DFT results

UGeSe in I4/mmm, No. 139, +1% axial strain in the [001] direction by DFT (LDA) → theoretical bandgap energy 0.00 eV
Y2O2Te in I4/mmm, -1% biaxial strain in the (110) plane by DFT-PBEsol → hole effective mass m<sub>h</sub>* harmonically averaged over directions 0.405 mₑ, strain energy 2.113 meV atom⁻¹, average of the two in-plane principal stresses (tension taken as positive) -1.848 GPa